First-principles data

We ran Boltzmann equation in r2SCAN on tetragonal O8 Ra2 Si2 Zr1 (P4bm) (temperature: 300) and found that its isotropic average of the lattice thermal conductivity at room temperature at the r2SCAN level is 1.02 W/m·K, its lowest principal lattice thermal conductivity at room temperature from the phonon Boltzmann equation with r2SCAN force constants is 0.57 W/m·K, its ratio of largest to smallest principal lattice thermal conductivity at room temperature from the phonon Boltzmann equation at the r²SCAN level is 2.15, its mean ratio of phonon line width to phonon frequency at room temperature (DFT-BTE, r2SCAN) is 7.54 % and its coherence fraction κ_C/(κ_P + κ_C) at room temperature from r2SCAN BTE calculations is 48.63 %. We ran r2SCAN meta-GGA on monoclinic As1 La1 O1 (P2_1/m) and found that its V/N is 21.9 Å^3/atom.